Computed values

Calculations on Mn₄Cu₃S₈ (Cm) with DFT-r2SCAN yield a bulk modulus K of 68 GPa.
With DFT-r2SCAN, we obtain for Sc₄C₂TeSe (P6̄m2) an unscreened Drude plasma frequency ħω_p of 2.66 eV, a smallest principal value of unscreened ħω_p of 0.45 eV, a ħω of the lowest plasmon of 18.27 eV, a total solar absorptance of an opaque surface of 62 %, a T_lum (film thickness 10 nm) of 32 % and a width of the photon-energy range with hyperbolic dispersion of 0.06 eV.
Calculations on ZnMgYCa (P4mm) with DFT-r2SCAN yield a bare plasma frequency ωpl of 3.94 eV, a r.m.s. Fermi speed of 4.86 ×10⁵ m/s, an interconnect figure of merit ρλ of 16.6 ×10⁻¹⁶ Ω m², a minimum plasma energy ħω_p of 3.86 eV, a maximum plasma frequency of 3.97 eV and a ρλ product along the best axis of 16.0 ×10⁻¹⁶ Ω m².
With r2SCAN+rVV10, we obtain for La6AgTe5 (C2/m) a bulk modulus K of 58 GPa.
Calculations on Y3CuAl3Ge2 (P-62m) with DFT-r2SCAN yield an imaginary part of the interband dielectric function at 3 eV of 15 and an imaginary part of the interband dielectric function at 5 eV of 7.2.
With DFT-HSE06, we obtain for CrAgIO₆ (P3̄1c) a calculated bandgap Eg for a single spin orientation of 3.16 eV.
With DFT-r2SCAN, we obtain for Ba₈Ge₂P (C2/m) a PDOS(EF) of barium 5d orbitals per eV per atom of Ba of 0.36, a PDOS(EF) of germanium 4s orbitals per eV per atom of Ge of 0.006, a PDOS(EF) of germanium 4p orbitals per eV per atom of Ge of 0.15 and a PDOS(EF) of phosphorus 3p orbitals per eV per atom of P of 0.063.
With DFT-r2SCAN, we obtain for Ag₃LaSr₂ (Cmmm) a real part of the relative permittivity at 633 nm of -3.0 and an imaginary part of the relative permittivity at 633 nm of 8.6.
Calculations on Mg2CoNpO6 (R3) with r2SCAN+U yield a VB effective density of states at 300 K of 2.4e+21 cm⁻³, a splitting between the top valence band and the next same-spin band of 0.00 eV and an energy offset to the valence-band maximum of the other spin channel of 0.07 eV.
With DFT-r2SCAN, we obtain for W₆VTa₃ (P2₁/m) a calculated band gap of 0.00 eV.
Calculations on Cu₅O₈Se₂Cl₂ (P2₁/c) with DFT-r2SCAN yield a calculated lowest direct bandgap of 1.16 eV.
With DFT-r2SCAN, we obtain for RhK₂N₂ (P3̄m1) an unscreened Drude plasma frequency ħω_p of 4.61 eV, a smallest principal value of unscreened ħω_p of 0.61 eV, a ħω of the lowest plasmon of 3.83 eV, a threshold photon energy ħω_ib for interband absorption of 1.99 eV, a width of the transparent window on the high-energy side of the plasmon of 0.06 eV and a total solar absorptance of an opaque surface of 56 %.